Pt3S4Te2 (space group C2/m) was studied in HSE06+D3(BJ), where its calculated largest energy gap near the Fermi level equals 0.548 eV and its calculated gap between the highest occupied and lowest unoccupied levels equals 0.548 eV.
Within HSE06, Ca4O3F2 (space group C2/m) is found to have an a of 11.40 Å, a lattice constant b of 3.375 Å and a cell parameter along the c axis of 8.607 Å.
A lead atom occupying an arsenic lattice site (4-fold site) in As3Ca2Rh4Ti (space group P-4m2) (1 of 9 replaced) was studied in LDA (remark: doubtful: it includes the strain energy of another functional's geometry), where its energy of substitution equals 1.81 eV.
Within PBEsol, the (100) surface of TiMn2Ga5 (space group I4/mmm) (9.5 Å film) is found to have a surface energy σ of 1.63 J/m2.
A neutral vacancy on the sulfur sublattice (site 6 of 10) in MoS10W4 (space group R3m) (45 atoms per supercell, pure elements as reference) was studied in optB88-vdW (remark: doubtful: it includes the strain energy of another functional's geometry), where its E_form equals 3.09 eV.
Ag3Sn (space group P63/mmc) was studied in PBEsol, where its density of states N(E) averaged over approximately EF ± 0.2 eV equals 0.261 states/eV per atom.
Within r2SCAN, a lead atom occupying a bismuth lattice site in BiO4Pd2 (space group P-1) (1 of 4 replaced) is found to have a density of states N(E) averaged over approximately EF ± 0.4 eV of 0.136 states/eV per atom.
Within rev-vdW-DF2, GePd2Se6Si (space group Cm) is found to have a median energy of optical excitations of 2.959 eV, a mixing energy relative to PdGeSe3 and PdSiSe3 in the C2/m structure of 1.045 meV/atom and a hole effective mass (harmonic mean over directions) of 1.186 m_e.
Within PET-OMAD-S (machine-learned potential), AuPt (space group Pmmn) is found to have a K0 of 210 GPa.
A neutral vacancy on the copper sublattice (next to 6 Au, 4 Cu and 2 Pt) in Au5Cu6Pt (space group Immm) (36 atoms/cell) was studied in r2SCAN, where its density of states N(E) averaged over approximately EF ± 0.4 eV equals 0.257 states/eV per atom.
Ir3Cu (space group P4/mmm) was studied in SevenNet-0 (machine-learned potential), where its Hill-averaged shear modulus GH equals 54.61 GPa, its E_VRH equals 153.9 GPa, its single-crystal elastic constant C11 equals 447.1 GPa, its single-crystal elastic constant C12 equals 248.9 GPa, its single-crystal elastic constant C13 equals 242.0 GPa and its single-crystal elastic constant C33 equals 287.1 GPa.
MnCoPt2Ni2 (space group P2/m) was studied in r2SCAN, where its density of states N(E) averaged over approximately EF ± 0.2 eV equals 0.651 states/eV per atom, its spin polarization near EF equals -44.42 % and its highest spin moment of any atom equals 3.815 μB.
Within AM05, a (10-10)-oriented Ba2S3Sr surface (space group P-3m1) (film 11.4 angstroms in thickness) is found to have a calculated minimum direct energy gap of 1.706 eV.
Within HSE06, the (010) surface of RaAg2SnS4 (space group I222) (3.6 Å film) is found to have an EA of 3.44 eV.
a (110)-oriented CaCu2Mg2 surface (space group Cmc21) (film 8.1 angstroms in thickness) was studied in HSE06, where its calculated Eg equals 0.00 eV.
a (11-20)-oriented europium surface (space group P63/mmc) (film 11.4 angstroms in thickness) was studied in PBEsol, where its calculated Eg equals 0.00 eV. Experimentally, bulk Eu (phase not stated) has a band gap of 0 eV (metallic, no gap).
Within r²SCAN+D3(BJ), a free-standing 2D crystal of Ga2InSe2Te (space group Cm) (thickness 1 layer) is found to have a formation enthalpy of -0.51 eV per atom.
Within HSE06, Pb5S4Se4Sn3 (space group Pmm2) is found to have a formation enthalpy of -0.49 eV per atom.
AgAsCs2 (space group Cmcm) was studied in PBEsol, where its mean atomic volume equals 35.2 Å^3/atom.
a (10-10)-oriented MoNi5 surface (space group P-62m) (film 7.5 angstroms in thickness) was studied in LDA, where its density of states N(E) averaged over approximately EF ± 0.2 eV equals 1.202 states/eV per atom.
Within HSE06, SiGeO4 (space group C2221) is found to have a calculated Eg of 6.50 eV.
The (110) surface of ScHfCo2 (space group P4/mmm) (6.6 Å film) was studied in PBEsol, where its work function Φ equals 4.11 eV.
The (110) surface of Ba4SbBr5 (space group C2/m) (4.7 Å film) was studied in HSE12, where its calculated minimum direct energy gap equals 1.772 eV.
A nitrogen atom occupying an oxygen lattice site (site 1 of 7) in O7Ta2Th (space group C2/m) (1 of 28 replaced) was studied in HSE06, where its calculated largest energy gap near the Fermi level equals 2.668 eV, its calculated gap between the highest occupied and lowest unoccupied levels equals 2.668 eV, its total spin magnetic moment of the cell equals 1 μB and its highest spin moment of any atom equals 0.677 μB.